Computed values

monoclinic C4H14Cl4HgN2 (P2_1/c); r2SCAN+rVV10; energy above hull: 45 meV/atom; cohesive energy: 3.64 eV/atom; density: 2.68 g/cm³; formation energy with spin-orbit coupling: -0.472 eV/atom